Calculations on substrate-free 1L 2H-MoS2 containing an intralayer Re interstitial with r2SCAN+rVV10 + spin-orbit coupling (remark: the same atoms are lower as another defect; such values missed their lab check) yield an ε(+1/0) − Ev of 0.64 eV, a donor ionization energy (+1/0) of 1.09 eV, an ε(+1/0) vs. vacuum of -5.48 eV, an acceptor ionization energy (0/-1) of 1.69 eV, an Ec − ε(0/-1) of 0.04 eV and an ε(0/-1) vs. vacuum of -4.44 eV. With HSE06, we obtain for the point defect C_O in sapphire (aluminum oxide) (net spin 1 μB at charge -1 and 0 μB at charge -2, in a metastable form at charge -2) an ε(-1/-2) − Ev of 5.57 eV and an Ec − ε(-1/-2) of 2.54 eV. Calculations on the point defect Re_Si in silicon carbodiimide nitride (Aea2, orthorhombic) with r2SCAN with HSE06 band edges (remark: spin-orbit coupling matters here, and is left out; less sure for a partly filled d or f shell; an unsure finite-size correction; the carriers may be the host's own; a charge may not be stable; the host's gap may be too narrow) yield an ε(-2/-3) − Ev of 4.50 eV and an Ec − ε(-2/-3) of 1.27 eV. Calculations on one Ni adatom on unsupported puckered single-layer GeSe with r2SCAN+rVV10 + spin-orbit coupling (remark: the same atoms are lower as another defect; such values missed their lab check) yield an ε(+1/0) − Ev of 0.06 eV, a donor ionization energy (+1/0) of 1.51 eV, an ε(+1/0) vs. vacuum of -4.91 eV, an acceptor ionization energy (0/-1) of 1.05 eV, an Ec − ε(0/-1) of 0.52 eV and an ε(0/-1) vs. vacuum of -3.92 eV. Calculations on Ag on Zr's site in monoclinic ZrO2 (P21/c) (net spin 0 μB at charge +1 and 1 μB at charge 0) with r2SCAN (remark: the same atoms are lower as another defect; the spin is unsure; one charge is never the lowest (negative U); this method missed its lab check) yield an ε(+1/0) − Ev of 0.71 eV and a donor ionization energy (+1/0) of 3.44 eV. Calculations on the Si_Hf–Nb_Hf center in monoclinic hafnia (net spin 1 μB at charge 0 and 2 μB at charge -1, in a metastable form at charge -1) with DD-r2SCAN yield an acceptor ionization energy (0/-1) of 5.37 eV and an Ec − ε(0/-1) of 1.21 eV. Calculations on the point defect B_i in C-type yttria with r2SCAN with HSE06 band edges (remark: a lower state may be missing; a charge may not be stable; the carriers may be the host's own; the host's gap may be too narrow) yield an ε(-2/-3) − Ev of 5.53 eV and an Ec − ε(-2/-3) of 0.13 eV. With r2SCAN, we obtain for the Sr_Hf–C_O center in HZO (Pc, monoclinic) (an ordered alloy, in its lowest form at each charge) (remark: its two charges lie on unlike sites or axes; not checked against measurements) an ε(-1/-2) − Ev of 2.71 eV, a linear pressure coefficient of ε(-1/-2) − E_VBM of 9 meV/GPa and a d[EC − ε(-1/-2)]/dP of 4 meV/GPa. Calculations on the O_i–H_i center in beta-gallium(III) oxide (C2/m, monoclinic) (net spin 0 μB at charge +1 and 1 μB at charge 0) with HISS (remark: one charge is never the lowest (negative U); this method missed its lab check) yield an ε(+1/0) − Ev of 3.84 eV and a donor ionization energy (+1/0) of 1.55 eV. With HSE06, we obtain for the H interstitial embedded within the layer of free-standing monolayer GaSe (remark: such values missed their lab check) an ε(+1/-1) − Ev of 1.63 eV, an Ec − ε(+1/-1) of 1.22 eV and an ε(+1/-1) vs. vacuum of -4.68 eV. Calculations on the point defect H_P in GaAl3P4 (P-43m, cubic) (an ordered alloy) with r2SCAN with HSE06 band edges (remark: a charge may not be stable) yield an acceptor ionization energy (0/-1) of 2.12 eV, an Ec − ε(0/-1) of 0.18 eV, an ε(-1/-2) − Ev of 2.29 eV and an Ec − ε(-1/-2) of 0.02 eV. Calculations on F on C's site next to Mg on Si's site in 4H-SiC (P63mc) (in its lowest form at each charge) with r2SCAN (remark: its two charges lie on unlike sites or axes; not checked against measurements) yield an ε(+1/-1) − Ev of 1.49 eV, a linear pressure coefficient of ε(+1/-1) − E_VBM of 4 meV/GPa and a d[EC − ε(+1/-1)]/dP of -2 meV/GPa.